Calculations on Ir2NbAl (space group P63/mmc) with DFT-PBE yield an average volume per atom of 16 Å³/atom.